Simulation summary

α-O, at 4.5 GPa by LDA → volume 11.6 Å³ per atom
TiTa$_2$Mo$_6$ [No. 162] by HSE06 → volume 15.9 Å³ per atom
MgCdHg$_3$S$_5$ [No. 160], -1.5% biaxial strain in the (10-10) plane by PET-MAD-S 1.6 (machine-learned potential) → volume 25.0 Å³ per atom
TiTaCu [P4/nmm] by GAM → volume 16.1 Å³ per atom